Simulation summary

Within HSE06-D3(BJ)//r2SCAN+rVV10 with a ωB97M-V cluster correction, the reaction O-Pd(acac)* + N2H4 → O-Pd(NHNH2)* + Hacac (co-reactant's ligand exchange; following O-H* + Pd(acac)2 → O-Pd(acac)* + Hacac; the grafted Pd is bonded to one O and one OH of the surface) on (101) surface of α-cristobalite SiO2 with 4.9 Q³ silanols per nm² (1.63 nm² cell) (remark: not checked against measurements; includes a rearrangement of the surface) is found to have a pre-reaction adsorption energy (negative = energetically favorable) of -1.66 eV.